DFT results

clean Si(111)-2×2 with adatoms, band of the antisymmetric Si-H stretch of SiH3 bonded to Si (4 modes per cell) at the reacting site after the step Si2H6(g) → SiH3* + SiH3* (at an adatom and the nearest rest atom (bare Si and bare Si)), cell covering 1.5 square nanometres
functional: GGA-PBEsol
remark: not checked against measurements; the product may have lower forms
IR intensity per cell from the dynamic dipole normal to the surface: 0.1 km/mol

β-Si₃N₄(0001) with 6.0 NH₂/nm² and 6.0 NH/nm², band of the symmetric N-H stretch of weakly hydrogen-bonded NH2 bonded to Hf and Si (one mode per cell) at the reacting site after the step N-H* + Hf(OMe)4 → N-Hf(OMe)3* + MeOH, cell covering 1.5 square nanometres
functional: GGA-PBEsol
remark: not checked against measurements; the product may have lower forms; rough, from few k-points
infrared intensity per cell, sum of the two in-plane polarizations: 200 km/mol

alpha-cristobalite SiO₂ (101) surface carrying 4.9 × 10¹⁴ NH₂/cm², band of the scissor of NH2 bonded to Si (4 modes per cell) at the reacting site after the step N-H* + HfCl4 → N-HfCl3* + HCl, cell covering 1.6 square nanometres
functional: GGA-PBEsol
remark: not checked against measurements; one of several forms of this termination; the product may have lower forms
IR intensity per cell from the dynamic dipole normal to the surface: 89 km/mol